crystal; theory; remark; 0 K thermochemical threshold energy [eV]
the gas-phase ion-pair formation e⁻ + Ga(allyl)Me2 → Ga(allyl)Me⁺ + CH3⁻ + e⁻; r2SCAN-D4//ωB97X-D3(BJ); not checked against measurements; 9.08
electron-impact fragmentation of AsHF gas into the cation AsH⁺ and the atomic anion F⁻; B2GP-PLYP-D3(BJ)//ωB97X-D3(BJ); not checked against measurements; 10.32
gas-phase dissociative electron attachment e⁻ + BH2(OSiMe3) → BH2⁻ + OSiMe3; ωB97M-V//ωB97X-D3(BJ); "not checked against measurements; a ground state's spin is unsure"; 6.31
the gas-phase dissociative ionization e⁻ + Ti(OtBu)3 → Ti(OtBu)2 + OtBu⁺ (rearranged) + 2 e⁻; ωB97M-V//ωB97X-D3(BJ); not checked against measurements; 10.55